Computed values

DFT-HSE06 gives an indium–hydrogen defect pair (In$_{Sn}$–H$_{i}$) in rutile SnO$_{2}$ in P4$_{2}$/mnm, No. 136 (charge +1, spin 1/2, about C1 symmetry, nucleus: Sn with 6 O at 2.04 to 2.09 Å, 4.91 Å from the atom with the most spin) (remark: the isotropic part lacks core polarization) a principal ¹¹⁹Sn hyperfine coupling constant of smallest magnitude of 12.1 MHz, an A(¹¹⁹Sn) principal value (middle in magnitude) of 14.1 MHz and a tin-119 hyperfine tensor eigenvalue with the largest absolute value of 14.2 MHz.